crystal  symmetry  functional  bulk modulus K [GPa]
ScAuGa  P-62m  DFT-r2SCAN  116
GdOsB2 (gadolinium osmium boride)  Pnma  DFT-r2SCAN  210
La-Ag-Zn-Al compound La4Ag2ZnAl  R-3m  DFT-r2SCAN  51
Ti-Nb-Ga compound Ti2NbGa3  Cmmm  DFT-r2SCAN  139
BaIrSi  P4/nmm  r²SCAN+rVV10  38
Nb3MoMn8  P1  DFT-r2SCAN  117
BaMnSe2 (barium manganese selenide)  P21/c  r²SCAN+rVV10  41
CaInGe  P-62m  DFT-r2SCAN  50
Hf-V-Al compound Hf2V3Al  R-3m  DFT-r2SCAN  113
NbFeP2 (niobium iron phosphide)  Pnma  DFT-r2SCAN  161
GdPt2Si2  P4/nmm  DFT-r2SCAN  164
RbAuBr4 (rubidium gold bromide)  P21/c  r²SCAN+rVV10  14
Hf-Ti-Zn compound Hf3TiZn4  P4/mmm  DFT-r2SCAN  122
Ta-Nb-W compound Ta5NbW4  P4/mmm  DFT-r2SCAN  238
TlAs2O6  P-31m  DFT-r2SCAN  99
CuCoP2O7  P1  r²SCAN+U  99
Ni-Ru-Zn-Al compound NiRuZnAl  Pmmm  DFT-r2SCAN  194
Th-Ag compound Th2Ag  I4/mcm  DFT-r2SCAN  74
Pd4Ag3Zn  I4/mmm  DFT-r2SCAN  141
Sr5GeSi2  I4/mcm  DFT-r2SCAN  33
LuAsO4  I41/amd  DFT-r2SCAN  151
CaIrZnGe (calcium iridium zinc germanide)  R3m  DFT-r2SCAN  81
AgIn2PSe2  I-4m2  r²SCAN+rVV10  59
C8H6Cl2HgN4  P2/c  r²SCAN+rVV10  20